Simulation summary

At the r2SCAN+SOC level, tetragonal Ta₂Si (ditantalum silicide) (space group I4/mcm) shows a D(E) averaged from about 0.2 eV below to about 0.2 eV above E_F of 0.404 states/eV per atom.

At the PET-MAD-S 1.6 (machine-learned potential) level, monoclinic InGaAl₈As₄Bi₆ (space group Pm) shows a bulk modulus B of 50 GPa.

At the HSE06+D3 level, triclinic C₂₀H₁₆Br₂ (space group P1̄) shows a theoretical band gap E_g of 4.18 eV.

At the HSE06 hybrid DFT level, orthorhombic Hf₂TiSiO₈ (space group Cmm2) (-1% isotropic strain within the (001) plane) shows a theoretical band gap E_g of 3.79 eV.

According to QSGW, HfSSe (space group P63mc) (+1.5% uniaxial strain along [1-100]) has a theoretical lowest direct bandgap of 2.741 eV.

At the r2SCAN+D3(BJ) level, AgSnSb (space group F-43m) shows an atomic volume of 25.8 Å³/atom.

At the GGA-PBEsol level, orthorhombic MoIr₂Co (space group Cmcm) (+1.5% isotropic strain within the (001) plane) shows a D(E) averaged from about 0.2 eV below to about 0.2 eV above E_F of 0.885 states/eV per atom, an energy relative to the unstrained structure of 11.48 meV atom⁻¹ and an average of the two in-plane principal stresses (tension taken as positive) of 8.967 GPa.

According to HSE06 hybrid DFT, MgV2O4 (space group Cmcm) (spins ferromagnetic) (remark: doubtful: it includes the strain energy of another functional's geometry) has an E_f of -2.70 eV atom⁻¹.

At the GGA-PBEsol level, cubic HfMo₂ (space group Fd3̄m) shows a theoretical band gap E_g of 0.00 eV. In the lab, HfMo2 (hP24 (Ni2Mn type), P63/mmc) shows a band gap of 0 eV (a metal, no gap).

At the vdW-DF level, monoclinic SnTiBr₆ (space group C2/m) shows a theoretical lowest direct bandgap of 0.981 eV.

At the r2SCAN meta-GGA level, Mg2Zn3S4Se (space group Imm2) shows an E_f of -1.20 eV atom⁻¹.

At the HSE06 hybrid DFT level, NiAl (space group R-3m) (remark: doubtful: it includes the strain energy of another functional's geometry) shows an E_f of -0.45 eV atom⁻¹. As measured, NiAl (Pm-3m) has a formation enthalpy of -118.4 kJ/mol.

According to r2SCAN meta-GGA, SrMgZnSi2 (space group I-4m2) has an atomic volume of 20.6 Å³/atom.

According to r2SCAN meta-GGA, monoclinic SrSb₂ (space group P2₁/m) has an E_f of -0.81 eV atom⁻¹.

At the GGA-PBEsol level, FePd3Cu (space group Cmcm) shows a D(E) averaged from about 0.2 eV below to about 0.2 eV above E_F of 0.553 states/eV per atom, a near-E_F spin polarization of -43.46 %, an arithmetic mean of the Voigt and Reuss shear moduli of 72.23 GPa, a VRH Young's modulus of 192.7 GPa, a largest local spin magnetic moment μ_spin of 3.237 Bohr magnetons and a Poisson's ratio (Voigt–Reuss–Hill average) of 0.334.

At the vdW-DF-cx level, C8H10N2 (space group P21/c) (at 4 GPa) shows a theoretical band gap E_g of 5.57 eV.